First-principles data

compound	case	method	remark	result
substitutional B on a Si site at the tetragonal MoSi₂(110)/β-Si₃N₄(0001) coincidence interface	substituting on the most open Si site, one solute atom per 0.53 nm², matched at 3:1 surface cells, rotated by 29.9°, Si3N4 strained by 3.1% and 2.8%	r2SCAN	not checked against measurements; an idealized interface, with no sites tried inside the Si3N4	impurity segregation energy with respect to a substitutional lattice site in bulk MoSi₂ (negative if bound) -0.23 eV
P substituting for Mo at the coincidence interface of tetragonal MoSi2(110) with N-terminated TiN(111)	one solute atom per 0.71 nm², matched at 4:9 surface cells, rotated by 0.1°, TiN strained by 0.9% and 0.6%	RPBE	not checked against measurements; an idealized interface, with no sites tried inside the TiN; the solute relaxes over 1 Å off that site	solute segregation energy to the energetically preferred site from a substitutional site in bulk MoSi₂ (negative if bound) -4.69 eV
S on the Si site at the coincidence interface between the (110) face of tetragonal MoSi₂ and two graphene layers	one solute atom per 0.71 nm², matched at 4:13 surface cells, rotated by 13.9°, graphene strained by 2.1% and 1.8%	rev-vdW-DF2	not checked against measurements; an idealized interface, with no sites tried inside the graphene; the solute relaxes over 1 Å off that site	solute segregation energy to the energetically preferred site from a substitutional site in bulk MoSi₂ (negative if bound) -1.69 eV